Computed values

formula & symmetry & theory & remark & formation energy [eV per atom] \\
\hline
CaCl2Cs2I2 & I4/mmm, no. 139 & DFT-LDA & doubtful: it includes the strain energy of another functional's geometry & -2.2 \\
AlAuLiSc & F-43m, no. 216 & MS2 & - & -0.7 \\